Computed values

[r²SCAN] BiRhS (P213, No. 198): average volume per atom = 19.7 Å^3/atom
[rev-vdW-DF2] Ca4SbAsO (I4mm): average volume per atom = 23.9 Å^3/atom